| crystal | symmetry | system | method | adsorption energy of N in the RPA [eV] |
|---|---|---|---|---|
| ThSbSe | P4/nmm | (001) surface, sites: 1 | RPA, on RPBE's structures | 0.55 |
| (0001) V4GaGeC2 surface | P-6m2 | sites: 1 | RPA, on RPBE's structures | -2.15 |
| Sr3GaO | Pm-3m | (100) surface, sites: 1 | RPA, on RPBE's structures | -1.13 |